Calculated properties

crystal; space group; system; theory; remark; surface energy [J/m2]
FeCoSn2; P2/m, monoclinic; (100) surface plane; PBEsol; -; 1.44
ThSc2Co9; R-3m, rhombohedral; (10-10) surface plane; r2SCAN; -; 1.97
HgWO4; C2/c; (110) surface; r2SCAN; may be polar; 0.97
Mg2Pd2Ga; Immm; (013) surface; r2SCAN; -; 1.05
Ru2Al3; P-3m1; (0001) surface; r2SCAN; -; 1.93
SrAu2Sb2; P21/m, monoclinic; (111) surface plane; r²SCAN+rVV10; -; 0.64
TaSbO4; Pnna, orthorhombic; (010) surface plane; r2SCAN; may be polar; 1.38
Ti2CuSi2; C2/m, monoclinic; (10-1) surface plane; r2SCAN; -; 2.05
NdAg8Zn4; I4/mmm, tetragonal; (310) surface plane; r2SCAN; -; 1.09
Bi2Te2O5(TeO3)2; P21/c; (001) surface; r2SCAN; -; 0.24
MgZr5Ru6; P-3m1, trigonal; (12-34) surface plane; r2SCAN; -; 2.49
Ba2Ga3Sn; Pmm2, orthorhombic; (110) surface plane; r2SCAN; -; 0.70
Cd2Sn2SbP3; C2, monoclinic; (100) surface plane; r2SCAN; -; 0.58
MnMoN2; Pbcm, orthorhombic; (011) surface plane; r2SCAN; perhaps lowered by a distortion; 2.35
HgZnS2; R3m; (01-18) surface; r²SCAN+rVV10; -; 0.48
La5IrIn2; Pbam, orthorhombic; (010) surface plane; r²SCAN+rVV10; -; 0.97
CuSn2Sb3; P3m1, trigonal; (01-13) surface plane; r²SCAN+rVV10; perhaps lowered by a distortion; 0.46
Nb3SiC; Cmcm, orthorhombic; (150) surface plane; r²SCAN+rVV10; -; 2.67
Y3VO6; R-3, rhombohedral; (21-31) surface plane; r2SCAN; -; 1.28
MgAg6Cd; Pmm2; (211) surface; r2SCAN; -; 0.97
Hf3TaAl2C2; P3m1; (10-11) surface; r2SCAN; -; 2.24
BaAg2SiS4; I222, orthorhombic; (010) surface plane; r2SCAN; -; 0.35
Ba6PtAg; C2, monoclinic; (11-2) surface plane; r2SCAN; -; 0.34
Cu5In; P-62m, hexagonal; (11-20) surface plane; r2SCAN; -; 1.24
Sc4Pt2In5; P2/m, monoclinic; (20-1) surface plane; r2SCAN; -; 1.19
LiCl; P63mc; (11-20) surface; r²SCAN+rVV10; -; 0.33
HfZrO; Pmn21, orthorhombic; (101) surface plane; r2SCAN; -; 1.92
Cs2RbTe3; C2/m, monoclinic; (001) surface plane; r2SCAN; -; 0.07
Hf2NiGa3; R-3m, rhombohedral; (11-20) surface plane; r2SCAN; -; 1.74
Na2Sr6Ir; Fm-3m, cubic; (111) surface plane; r2SCAN; -; 0.27
GaSi3C3N; Pm, monoclinic; (001) surface plane; r2SCAN; may be polar; 2.46
MgZn4Se5; I-4, tetragonal; (210) surface plane; r²SCAN+rVV10; -; 0.56